First-principles data

[BEEF-vdW] monoclinic Pt6Ge3Si (space group C2/m), neutral platinum-on-germanium antisite defect (Pt_Ge) (8-fold site), 30-atom supercell: density of states within about 0.4 eV of the Fermi level = 0.345 states/eV per atom
[TASK] rhombohedral Zr2Nb3Fe (space group R-3m), scandium at the niobium position (Sc_Nb), 8.33% Sc-doped: density of states within about 0.4 eV of the Fermi level = 0.786 states/eV per atom
[N12] NbWSi3C5 (space group P3m1), neutral Nb vacancy, 40-atom cell: density of states within about 0.4 eV of the Fermi level = 0.262 states/eV per atom
[r2SCAN meta-GGA] V2GaC (space group P63/mmc), Nb substituting for Ga, 1 in 8: density of states within about 0.4 eV of the Fermi level = 0.537 states/eV per atom